At the r2SCAN+rVV10 level, C30H36B2O4 (P-1) shows a 2p orbital population per C atom (occupied states) of 2.9, a normalized first moment of the occupied C 2p projected density of states about the VBM of -4.50 eV, a 1s orbital population per H atom (occupied states) of 0.7, a normalized first moment of the occupied H 1s projected density of states about the VBM of -4.93 eV, a 2p orbital population per B atom (occupied states) of 1.3 and a normalized first moment of the occupied B 2p projected density of states about the VBM of -5.40 eV.

According to DFT-r2SCAN, CaAuGaAl (C2/m, no. 12) has a 5d orbital population per Au atom (occupied states) of 9.6, an occupied Au 5d band center relative to the Fermi level of -5.47 eV, a 4s orbital population per Ga atom (occupied states) of 1.3, an occupied Ga 4s band center relative to the Fermi level of -6.43 eV, a 4p orbital population per Ga atom (occupied states) of 2.6 and an occupied Ga 4p band center relative to the Fermi level of -2.89 eV.

According to r2SCAN+rVV10, C14H8CuN6O2 (P-1, no. 2) has a 3d orbital population per Cu atom (occupied states) of 9.3, a normalized first moment of the occupied Cu 3d projected density of states about the VBM of -2.80 eV, a 2p orbital population per C atom (occupied states) of 2.5, a normalized first moment of the occupied C 2p projected density of states about the VBM of -5.70 eV, a 2p orbital population per O atom (occupied states) of 4.4 and a normalized first moment of the occupied O 2p projected density of states about the VBM of -4.32 eV.

At the r2SCAN+rVV10 level, NiZr2Te4 (Cm, no. 8) shows a 3d orbital population per Ni atom (occupied states) of 9.0, an occupied Ni 3d band center relative to the Fermi level of -1.92 eV, a 4d orbital population per Zr atom (occupied states) of 3.0, an occupied Zr 4d band center relative to the Fermi level of -2.92 eV, a 5s orbital population per Te atom (occupied states) of 1.8 and an occupied Te 5s band center relative to the Fermi level of -11.75 eV.

According to DFT-r2SCAN, Zr5AuZn4 (P4/mmm, no. 123) has a 4d orbital population per Zr atom (occupied states) of 3.4, an occupied Zr 4d band center relative to the Fermi level of -1.85 eV, a 5d orbital population per Au atom (occupied states) of 9.5, an occupied Au 5d band center relative to the Fermi level of -5.19 eV, a 3d orbital population per Zn atom (occupied states) of 9.9 and an occupied Zn 3d band center relative to the Fermi level of -7.38 eV.

At the DFT-r2SCAN level, SrRh2GaSi (P4/nmm, no. 129) shows a 3p orbital population per Si atom (occupied states) of 2.9 and an occupied Si 3p band center relative to the Fermi level of -3.70 eV.

At the DFT-r2SCAN level, MgTi2Ir3 (P4/mmm) shows a 3d orbital population per Ti atom (occupied states) of 2.8, an occupied Ti 3d band center relative to the Fermi level of -3.34 eV, a 5d orbital population per Ir atom (occupied states) of 8.1 and an occupied Ir 5d band center relative to the Fermi level of -3.50 eV.

According to DFT-r2SCAN, Pb3Zr2TiO9 (Cm, no. 8) has a 3d orbital population per Ti atom (occupied states) of 2.0, a normalized first moment of the occupied Ti 3d projected density of states about the VBM of -3.18 eV, a 2p orbital population per O atom (occupied states) of 4.9 and a normalized first moment of the occupied O 2p projected density of states about the VBM of -2.32 eV.